First-principles data

With r2SCAN+rVV10, averaged at 300 K, we obtain for Na2GeSeCl2 (#31) a mean hole effective mass mh* of 0.21 m_e. With r2SCAN+rVV10, averaged at 300 K, we obtain for WHg2O4 (#15) a mean hole effective mass mh* of 0.70 m_e. Calculations on PdPt3S4 (P42/m) with r2SCAN+rVV10, averaged at 300 K yield a mean hole effective mass mh* of 0.90 m_e. With r2SCAN+rVV10, averaged at 300 K, we obtain for GeP2S (#31) a mean hole effective mass mh* of 0.61 m_e. Calculations on YNaS2 (#166) with r2SCAN, averaged at 300 K yield a mean hole effective mass mh* of 1.13 m_e. With r2SCAN+rVV10, averaged at 300 K, we obtain for ZrGeTe3Se (#36) a mean hole effective mass mh* of 0.62 m_e. With r2SCAN+rVV10, averaged at 300 K, we obtain for beta-TeI (C2/m) a mean hole effective mass mh* of 0.71 m_e. Calculations on Bi2BaSb2O9 (#139) with r2SCAN, averaged at 300 K yield a mean hole effective mass mh* of 1.88 m_e. Calculations on Zn2MgAs2 (#164) with r2SCAN+rVV10, averaged at 300 K yield a mean hole effective mass mh* of 0.75 m_e. With r2SCAN+rVV10, averaged at 300 K, we obtain for PbCaSb2Br4 (#11) a mean hole effective mass mh* of 4.45 m_e. With r2SCAN, averaged at 300 K, we obtain for NaTiON (Pbcm) a mean hole effective mass mh* of 0.21 m_e. With a calculation of effective masses (r2SCAN on HSE06's structure, without spin-orbit coupling), we obtain for AlAsO4 (#63) a mean hole effective mass mh* of 2.60 m_e, an electron DOS mass of 0.42 m_e, a smallest principal value of the conduction-band effective mass tensor of 0.33 m_e, a heaviest principal electron mass of 0.50 m_e, a vertical energy gap from the conduction band edge to the next band up of 1.96 eV and a valence-band DOS effective mass of 6.54 m_e. Calculations on chalcopyrite CdGeP2 (I-42d) with a calculation of effective masses (r2SCAN on HSE06's structure, without spin-orbit coupling) yield a mean hole effective mass mh* of 0.35 m_e, an electron DOS mass of 0.11 m_e, a smallest principal value of the conduction-band effective mass tensor of 0.10 m_e, a heaviest principal electron mass of 0.12 m_e, a vertical energy gap from the conduction band edge to the next band up of 0.43 eV and a valence-band DOS effective mass of 0.36 m_e. With a calculation of effective masses (r2SCAN on HSE06's structure, without spin-orbit coupling), we obtain for MgSb2O6 (#162) a mean hole effective mass mh* of 3.86 m_e, an electron DOS mass of 0.34 m_e, a smallest principal value of the conduction-band effective mass tensor of 0.32 m_e, a heaviest principal electron mass of 0.41 m_e, a vertical energy gap from the conduction band edge to the next band up of 3.47 eV and a valence-band DOS effective mass of 10.19 m_e. Calculations on LiTlSe (Pnma) with a calculation of effective masses (r2SCAN on HSE06+D3's structure, without spin-orbit coupling) yield a mean hole effective mass mh* of 0.46 m_e, an electron DOS mass of 0.64 m_e, a smallest principal value of the conduction-band effective mass tensor of 0.24 m_e, a heaviest principal electron mass of 0.67 m_e, a vertical energy gap from the conduction band edge to the next band up of 0.00 eV and a valence-band DOS effective mass of 0.88 m_e. Calculations on BiLi6KO6 (#166) with a calculation of effective masses (r2SCAN on HSE06's structure, without spin-orbit coupling) yield a mean hole effective mass mh* of 1.63 m_e, an electron DOS mass of 0.55 m_e, a smallest principal value of the conduction-band effective mass tensor of 0.54 m_e, a heaviest principal electron mass of 0.64 m_e, a vertical energy gap from the conduction band edge to the next band up of 4.34 eV and a valence-band DOS effective mass of 5.53 m_e. Calculations on CrMnCsBr6 (#216) with r2SCAN+U+rVV10, averaged at 300 K yield a mean hole effective mass mh* of 1.43 m_e. With a calculation of effective masses (r2SCAN on HSE06's structure, without spin-orbit coupling), we obtain for SrGa2O4 (R-3m) a mean hole effective mass mh* of 2.62 m_e, an electron DOS mass of 0.39 m_e, a smallest principal value of the conduction-band effective mass tensor of 0.39 m_e, a heaviest principal electron mass of 0.43 m_e, a vertical energy gap from the conduction band edge to the next band up of 2.78 eV and a valence-band DOS effective mass of 9.20 m_e. Experimentally, CuI (cubic (Td)) has an electron mass of 0.3 m_e (single crystal). Experimentally, CuI (γ, F-43m) has a hole mass of 1.4 m_e. With a calculation of effective masses (r2SCAN on HSE06+D3's structure, without spin-orbit coupling), we obtain for β-CuI (#164) a mean hole effective mass mh* of 2.07 m_e, an electron DOS mass of 0.24 m_e, a smallest principal value of the conduction-band effective mass tensor of 0.19 m_e, a heaviest principal electron mass of 0.29 m_e, a vertical energy gap from the conduction band edge to the next band up of 1.16 eV and a valence-band DOS effective mass of 3.57 m_e. With r2SCAN, averaged at 300 K, we obtain for TeO3 (#167) a mean hole effective mass mh* of 3.47 m_e. With r2SCAN, averaged at 300 K, we obtain for NaSbI4 (C2/m) a mean hole effective mass mh* of 1.68 m_e. Calculations on ZrCuSiAs-type MnLaAsO with r2SCAN, averaged at 300 K yield a mean hole effective mass mh* of 0.72 m_e. Calculations on calcite-type AlBO3 (#167) with a calculation of effective masses (r2SCAN on HSE06's structure, without spin-orbit coupling) yield a mean hole effective mass mh* of 1.87 m_e, an electron DOS mass of 1.59 m_e, a smallest principal value of the conduction-band effective mass tensor of 1.02 m_e, a heaviest principal electron mass of 1.08 m_e, a vertical energy gap from the conduction band edge to the next band up of 1.51 eV and a valence-band DOS effective mass of 3.67 m_e. Measurements on As2Te3 (monoclinic, P21/c) find a hole mass of 0.5 m_e (density-of-states). With r2SCAN+D4, averaged at 300 K, we obtain for beta-As2Te3 (#166) a mean hole effective mass mh* of 0.29 m_e. With r2SCAN, averaged at 300 K, we obtain for Ga2CaGe2O8 (#2) a mean hole effective mass mh* of 6.19 m_e. With r2SCAN+rVV10, averaged at 300 K, we obtain for SnRbBr3 (#62) a mean hole effective mass mh* of 0.19 m_e. Calculations on Ga3AsP2 (#119) with r2SCAN, averaged at 300 K yield a mean hole effective mass mh* of 0.391 m_e. Calculations on CaLiSb (#62) with r2SCAN, averaged at 300 K yield a mean hole effective mass mh* of 0.29 m_e. Calculations on CsYHgSe3 (Cmcm) with r2SCAN+rVV10, averaged at 300 K yield a mean hole effective mass mh* of 0.69 m_e. With r2SCAN+D4, averaged at 300 K, we obtain for Bi3SI7 (#156) a mean hole effective mass mh* of 2.36 m_e. With r2SCAN+rVV10, averaged at 300 K, we obtain for CrAgSe2 (#160) a mean hole effective mass mh* of 0.95 m_e. With r2SCAN, averaged at 300 K, we obtain for ThMn2Tl2Se5 (#12) a mean hole effective mass mh* of 0.71 m_e.